Calculated properties

an antiparallel bilayer of GaSe-type InS on ZrSe2 sliding from AbC AccA to AbC BaaB stacking (sites labeled bottom to top, uppercase for anions and lowercase for cations, strained to the same lattice parameter) was studied in HSE06-D3(BJ) on r²SCAN+rVV10 geometries (remark: not checked against measurements), where its change in the electrostatic potential step (vacuum above minus below) equals -26.1 mV and its switchable 2D polarization (half the magnitude of the change in the vertical dipole per area) equals 0.115 pC/m.

NiCl2* + H* → NiCl* + HCl* on Al/Ni-terminated NiAl(110) with 12.8 H/nm² precoverage (slab area 0.94 × 10⁻¹⁴ cm² per cell) was studied in harmonic transition-state theory on rev-vdW-DF2 (remark: this method missed its lab check on clean surfaces' barriers; the layer rearranges into a higher form than its reference, and a lower one may exist), where its log10 of the forward rate constant in s⁻¹ (200 °C, per site at unit coverages) equals 3.6, its log10 of the forward rate constant in s⁻¹ (300 °C, per site at unit coverages) equals 5.6, its log10 of the forward rate constant in s⁻¹ (400 °C, per site at unit coverages) equals 6.9 and its log10 of the backward rate constant in s⁻¹ (300 °C, per site at unit coverages) equals 10.8.

A vacancy of C next to interstitial H in 3C-SiC [F-43m] (3C polytype, charge +1, Cs but nearly C2v symmetry, atom: the defect's H, with 2 Si as neighbours) was studied in r2SCAN meta-GGA, where its single-atom (Einstein) wavenumber (stiffest axis, with all other atoms held) equals 1474 cm-1, its single-atom (Einstein) wavenumber (middle axis, with all other atoms held) equals 945 cm-1 and its single-atom (Einstein) wavenumber (softest axis, with all other atoms held) equals 890 cm-1.

Within r2SCAN meta-GGA, an In atom (bonded to 4 O; 3.55 Å from the defect) at an O vacancy (charge +2; the missing O was bonded to 1 In, 1 Ga and 2 Zn; nearest metals Zn at 1.9 Å, Ga at 2.2 Å, In at 2.6 Å, Zn at 2.7 Å and Zn at 3.0 Å) in a-InGaZnO4 at a low density of 4.75 g/cm³ (remark: such values missed their lab check, which had only other elements; a learned potential made the glass; includes a lasting rearrangement of the glass) is found to have a quadrupole coupling C_Q of ¹¹⁵In of -361 MHz and a field-gradient asymmetry η of 0.58.

Within HSE06 on r²SCAN geometries, Mg_Al at the Sb core of the 30° Shockley partial dislocation in AlSb [F-43m] (Burgers vector 1/6⟨112⟩, line along ⟨110⟩, glide plane (111), core structure: glide set, with its core atoms paired along the line, one defect per 17.5 Å of line) (remark: the same calculation in r2SCAN missed its lab check in Si; includes the potential of a charged line, which depends on the cell) is found to have a binding energy to the dislocation (positive if they attract, Fermi level 0.14 eV above the valence band) of 0.47 eV and a binding energy to the dislocation (positive if they attract, Fermi level 1.01 eV above the valence band) of 0.47 eV.

An In atom (neighbours O at 2.13, 2.14, 2.15, 2.15, 2.27 and 2.51 Å; nearest metal In at 3.24 Å; 2.68 Å from the defect) at interstitial H (charge +1; as a hydroxyl; nearest metals In at 2.6 Å, In at 2.7 Å, In at 2.7 Å, In at 2.8 Å and In at 2.9 Å) in amorphous indium zinc oxide with an atomic In:Zn ratio of 1:1 was studied in r2SCAN meta-GGA (remark: such values missed their lab check, which had only other elements; a learned potential made the glass), where its quadrupole coupling C_Q of ¹¹⁵In equals 227 MHz and its field-gradient asymmetry η equals 0.53.

the aqueous cleavage of the Si-H bond of Si(OSiH3)(SiH3)2-H (a cluster model of silicon's native oxide) by water (helped by H3PO4) (3 further explicit waters, etchant at 1 mol/L, associative path) was studied in r²SCAN-D4/SMD//B3LYP-D4 (remark: this method missed its lab check), where its Gibbs energy barrier at 25 °C (largest rise from the reactants or any minimum reached first) equals 86.1 kJ/mol and its log10 of the Eyring rate per bond in s⁻¹ (25 °C, 1 mol/L of etchant) equals -2.3.

Within r2SCAN meta-GGA, model 4 of a normal C-C bond with 2 extra H atoms near the SiO2/polar 4H-SiC interface (1.1 Å inside 4H-SiC from interface 1, SiO2/4H-SiC on the (0001) Si face) (remark: one site in one model; not checked against measurements) is found to have a binding energy (positive if bound) relative to 2 free H atoms (charge -1 before and after) of 4.56 eV.

Within r²SCAN on HSE06 geometries, Al on Zr's site next to Cl on O's site in monoclinic ZrO2 [P21/c] (charge +1, spin 1/2, on the O site with 3 Zr at a mean 2.09 Å, about C1 symmetry, nucleus: O with 3 Zr at 2.06 to 2.17 Å, 2.65 Å from the atom with the most spin) (remark: this charge is never the stable one; in a test radical the isotropic part was over 25% off the all-electron value) is found to have an isotropic ¹⁷O hyperfine coupling a of -13.5 MHz and an axial ¹⁷O hyperfine coupling b (A∥ = a + 2b) of -14.1 MHz.

Within r²SCAN with half a core hole, an O atom (neighbours Ga at 1.80 Å (which has 4 O), Ga at 1.94 Å (4 O), Zn at 1.97 Å (5 O)) in amorphous indium gallium zinc oxide with an atomic ratio of In:Ga:Zn = 1:4:1 (pristine, quenched model 2, 1 eV broadening, energies calibrated against the measured ZnO peak) (remark: such values missed their lab check; a learned potential made the glass) is found to have an onset of the O K-edge absorption (where the cross-section reaches 0.25 Mb) of 532.54 eV, a centroid of the O K-edge absorption (over 528 to 548 eV) of 539.47 eV, a peak energy of the O K-edge absorption (1st of 3 peaks) of 534.6 eV, a peak energy of the O K-edge absorption (2nd of 3 peaks) of 536.3 eV and a peak energy of the O K-edge absorption (3rd of 3 peaks) of 540.1 eV.

The boron–germanium complex (B_{Si}–Ge_{Si}) in alpha-quartz SiO2 (overall spin moment 2 μB when the defect charge is +1, 1 μB when it is 0, metastable arrangement when it is 0) was studied in HISS (remark: this method missed its lab check), where its transition level above valence band (+1/0) equals 0.53 eV and its transition level below conduction band (+1/0) equals 8.44 eV.

Within r2SCAN meta-GGA, substitutional Zn at the Al site of the Σ5 (310)[001] symmetric tilt grain boundary in CsCl-type RhAl (1 solute atom per 0.84 nm²) (remark: not checked against measurements) is found to have a segregation energy from a substitutional site in bulk RhAl (negative if bound) (most stable site) of -0.12 eV.

Within ωB97M-V//ωB97X-D3(BJ), gaseous PtCp(OH)3 is found to have an energy of the triplet relative to the singlet of 43.9 kJ/mol.

Within RPBE//r²SCAN+rVV10, the reaction PH3(g) → PH2* + H* (dissociative adsorption; PH2 goes to the Al atom and H to the N atom) at two bonded surface atoms (bare Al and bare N) on bare (11-20) face of AlN (simulation box cross-sectional area: 1.07 nm2) (remark: r2SCAN+rVV10 missed its lab check on barriers) is found to have an activation barrier (from the adsorbed state) of 1.11 eV, a transition-state energy (relative to the separated reactants) of 0.65 eV and a reverse barrier of 1.42 eV.

An O atom (bonded to 3 Ga; 3.30 Å from the defect) at an O vacancy holding one H (charge -1; as H on metal; the missing O was bonded to 3 In and 1 Ga; nearest metals Ga at 1.8 Å, In at 2.2 Å, In at 2.4 Å, In at 2.7 Å and Ga at 2.8 Å) in amorphous indium gallium oxide with an atomic In:Ga ratio of 1:2 was studied in r2SCAN meta-GGA (remark: not checked against measurements; a learned potential made the glass; metals trap two of the electrons, and in HSE06 such forms are almost never as stable as charge +1; includes a lasting rearrangement of the glass; without the cell's charged background, about 0.2 eV higher per unit of positive charge; with the core hole its sign may differ), where its initial-state O 1s binding-energy shift (relative to its element's mean in the defect-free film) equals 0.57 eV and its initial-state O 1s binding-energy shift (relative to the same atom without the defect) equals -0.25 eV.

Si2H6* on rutile TiO2(110) fluorinated with 5.2 on-top and 5.2 bridging F per nm² (coverage 0.87 × 10¹⁴ cm⁻², molecular state) was studied in r²SCAN+rVV10 (remark: the surface is metastable, as it has a lower form; at best metastable, as a reacted form is lower in r2SCAN+rVV10), where its shortest nonbonded distance from adsorbate Si to surface F equals 3.12 Å, its largest change in Si-Si bond length on adsorption equals 0.004 Å and its largest change in Si-H bond length on adsorption equals 0.002 Å.